Simulation summary

* hexagonal gallium(III) nitride, N self-interstitial, charge 0, spin 1/2, about Cs symmetry, nucleus: Ga with 4 N at 1.92 to 1.95 Å, 4.56 Å from the atom with the most spin, mean of 2 alike: r2SCAN on HSE06 geometries ⁶⁹Ga quadrupolar coupling constant CQ 5.15 MHz, Voronoi atomic spin population ρ 0.002 electrons
* β-gallia [C2/m, no. 12], Zn on the Ga site, charge 0, spin 1/2, on the Ga site with 4 O at a mean 1.84 Å, about Cs symmetry, nucleus: Ga with 6 O at 1.93 to 2.14 Å, 4.7 Å from the atom with the most spin, mean of 2 alike: DD-PBE0 on HSE06 geometries ⁶⁹Ga quadrupolar coupling constant CQ 13.0 MHz, Voronoi atomic spin population ρ 0.000 electrons